{"formula": "hydroxylated (-111) surface of monoclinic HfO2, with 2.3 terminal and 2.3 bridging OH per nm²", "case": "recoil ejection of Hf from the surface, kick along the outward normal to the Hf atom, which has 6 Hf-O bonds to the surface and lies 2.28 Å below the highest atom, 1.31 nm² cell at 0 K, one trajectory after a recoil of 22.24 eV, the departing fragment being the kicked atoms with any ligands that hung on them, less any that have broken away", "xc": "r²SCAN molecular dynamics", "remark": "may be off, as the trajectory didn't conserve energy well", "Δz(t = 109.3 fs) of the outgoing fragment [angstrom]": 3.53, "Δz(t = 136.3 fs) of the outgoing fragment [angstrom]": 4.01, "Δz(t = 167.8 fs) of the outgoing fragment [angstrom]": 4.52, "Δz(t = 200.17 fs) of the outgoing fragment [angstrom]": 5.01, "Δz(t = 234.15 fs) of the outgoing fragment [angstrom]": 5.52, "Δz(t = 273.15 fs) of the outgoing fragment [angstrom]": 6.00}
{"formula": "clean α-Al2O3(1-102) surface", "case": "etch step CH3Cl(g) → CH3 (on 1 O) + Cl (on 1 Al) (CH3Cl breaking its C-Cl bond), cell area 1.22 nm²", "xc": "HSE06-D3(BJ)//r²SCAN+rVV10", "remark": "not checked against measurements", "E_a (from the adsorbed state) [eV]": 1.75, "TS energy relative to isolated reactants [eV]": 0.93, "reverse barrier [eV]": 2.16}
{"formula": "a (110) superlattice of perovskite SrTiO3 and SrHfO3", "case": "3 and 1 cation planes in turn, stress-free, space group P21, pseudocubic axes a ≤ b", "xc": "r²SCAN+rVV10", "remark": "not checked against measurements; omits the quantum motion that keeps real SrTiO3 non-polar", "mean Ti polar displacement along the a axis [angstrom]": 0.000, "average Ti polar off-centering along b [angstrom]": 0.000, "average c-axis polar displacement of titanium atoms [angstrom]": 0.126}
{"formula": "I-substituted 2H-MoS2 (P63/mmc, 6.25% of the S sublattice, 2.3×10²¹ dopants/cm³)", "case": "bulk layered material, ordered neutral dopants, lattice constants fixed at pristine r2SCAN+rVV10 values, SOC neglected", "xc": "LAK on r²SCAN+rVV10 geometries", "remark": "not checked against measurements", "electron–dopant scattering potential (rms matrix element × cell volume) for states 1.14 Å⁻¹ apart and 0.02 eV from the band edge [eV Å³]": 42}
{"formula": "m-HfO2 (-111) slab in vacuum (P21/c, 6 cation layers)", "case": "2 H2O per face per 44 Å² cell, with 2 La substituting Hf and 1 O vacancy in the same cell, dopants in cation layer 2", "xc": "one-shot HSE06 on r²SCAN+rVV10 orbitals and geometries", "remark": "not checked against measurements", "energy to incorporate lanthanum from hexagonal La2O3 while expelling monoclinic HfO2 [eV per La]": 0.834}
{"formula": "gaseous Mg(NH2)(NHtBu)", "case": "name: amido(tert-butylamido)magnesium", "xc": "binary-encounter-Bethe (BEB) theory on Hartree-Fock orbitals with an ωB97M-V threshold", "remark": "not checked against measurements", "total EI cross section (8 eV) [Å²]": 0.0429, "total EI cross section (10 eV) [Å²]": 0.544, "total EI cross section (12 eV) [Å²]": 1.25, "total EI cross section (15 eV) [Å²]": 2.95, "total EI cross section (20 eV) [Å²]": 6.99, "total EI cross section (30 eV) [Å²]": 12.8}
{"formula": "MgCl2 surface with (10-14) orientation", "case": "reaction Mg* + 2 Cl* + CH3COOH(g) → Mg vacancy + MgCl(CH3COO)(g) + HCl(g) at a top Mg atom (originally bonded to 5 Cl), 1.56 nm² supercell", "xc": "HSE06-D3(BJ)//r²SCAN+rVV10", "remark": "r2SCAN+rVV10 missed its lab check on which materials etch", "ΔE_overall per atom removed [eV]": 3.25}
{"formula": "ordered Mg0.125Zn0.875Se", "sg": "No. 216", "case": "sodium substituting for magnesium, chemically ordered alloy, elemental reservoirs (Δμ_i = 0 for all species)", "xc": "rev-vdW-DF2 with HSE06 band edges", "remark": "not checked against measurements", "formation energy ΔE_f with the Fermi level at the center of the bandgap [eV]": 1.68, "equilibrium charge state for a mid-gap Fermi level [e]": -1}
{"formula": "MgZnSe2", "sg": "P-4m2", "case": "Ta on Zn's site, an ordered alloy", "xc": "HSE", "emission FWHM at room temperature for electron capture in charge state +2 [eV]": 0.34}
{"formula": "Al(CH3)2Cl* decomposition to Al(CH3)2* + Cl* over Al/Ni-terminated NiAl(110) with 22.4 atoms/nm² of predeposited nickel", "case": "supercell area of 0.94 nm²", "xc": "optB88-vdW//rev-vdW-DF2", "remark": "the same calculation in rev-vdW-DF2 missed its lab check on clean surfaces' barriers; the surface itself rearranges; the program warned about an electronic state; the layer rearranges into a higher form than its reference, and a lower one may exist", "activation energy (E_a) relative to the adsorbed reactant state [eV]": 0.49}
{"formula": "the reaction N2H4* + I* → NH2NH* + HI* on Cu(111)", "xc": "harmonic transition-state theory on r²SCAN+rVV10//rev-vdW-DF2", "remark": "the same calculation in rev-vdW-DF2 missed its lab check on barriers; the path's real top is probably higher; a lower minimum lies just before the saddle; only an estimate, as no saddle converged", "log10 of the forward rate coefficient in s⁻¹ per surface site at 200 °C, for unit coverages of the reactants": -5.4, "log10 of the forward rate coefficient in s⁻¹ per surface site at 300 °C, for unit coverages of the reactants": -2.2, "log10 of the forward rate coefficient in s⁻¹ per surface site at 400 °C, for unit coverages of the reactants": 0.0}
{"formula": "a-InZnO (In:Zn = 2:1)", "case": "In atom (bonded to 6 O at 2.12 to 2.25 Å), melt-quench model no. 8, without defects", "xc": "HSE06 on r²SCAN geometries", "remark": "such values missed their lab check, which had only other elements; a learned potential made the glass", "QCC C_Q for In-115 [MHz]": 126}
{"formula": "bare Rh(111)", "case": "ordered monolayer of the phosphonic acid C6H7O3P (R-PO(OH)2 → RPO3* + H2, R = phenyl), 4.02 molecules per nm², 2 per cell", "xc": "rev-vdW-DF2", "remark": "this kind of calculation missed its lab check; such changes were mostly too negative", "overlayer-induced change in work function ΔW [eV]": -1.25}
{"formula": "elementary step Me-amd* → CH3NC(CH3)NCH2* + H* over the Co/Si-terminated CoSi2(110) slab", "case": "Me-amd: N,N'-dimethylacetamidinate", "xc": "harmonic transition-state theory on rev-vdW-DF2", "remark": "this method missed its lab check on barriers", "200 °C forward rate constant, log10(k/s⁻¹)": 3.7, "300 °C forward rate constant, log10(k/s⁻¹)": 5.2, "400 °C forward rate constant, log10(k/s⁻¹)": 6.3, "base-10 logarithm of the per-site reverse rate constant in s⁻¹ at 300 °C and unit coverages": 3.2}
{"formula": "hydroxylated hexagonal La2O3(0001), with 10.0 OH per nm²", "case": "Al atom (in CH3AlCl; bonded to C and Cl, and to 2 O of the surface) of the adsorbed product of the step O-H* + AlMe2Cl → O-AlMeCl* + CH4, coverage 0.83 per nm²", "xc": "PBEsol ΔSCF on r²SCAN+rVV10 geometries", "remark": "not checked against measurements; one of several forms of this termination; the surface is metastable, as it has a lower form; the product may have lower forms; a little less sure, as it converged slowly", "Al 2p3/2 BE shift from the vapor-phase Me2AlCl value for Al with bonds to 2 C and Cl [eV]": -3.33}
{"formula": "4H-SiC", "sg": "P63mc", "case": "P on Si's site next to interstitial O, 4H polytype, charge -1, Cs symmetry, local vibrational mode: the 4th highest of 5, mostly of atoms other than the defect's O and P, in a phonon gap", "xc": "r²SCAN", "mode KE fraction on one C at 1.88 Å from defect P (higher of 2 values)": 0.42, "proportion of the vibrational mode's kinetic energy localised on the phosphorus of the defect": 0.08, "fraction of the mode's kinetic energy on a C atom 1.88 Å from the defect's P atom (smaller fraction of 2 such atoms)": 0.07, "normalised kinetic energy distribution (KED) weight of the C atom contributing more to the mode out of 2 nearby": 0.07, "kinetic energy fraction of the mode localized on a Si neighbor at 1.80 Å from the defect O": 0.04, "normalised kinetic energy distribution (KED) weight of the C atom contributing less to the mode out of 2 nearby": 0.03}